formula  symmetry  system  theory  result
TaSiSb  P4/nmm, no. 129  (001) face, slab: large  RPBE  adsorption energy of H by RPBE 0.17 eV; adsorption energy of CO by RPBE -0.38 eV; adsorption energy of H less that of CO by RPBE 0.55 eV
NiAs-type cobalt arsenide  -  (10-10) face, slab: large  RPBE  adsorption energy of H by RPBE -0.10 eV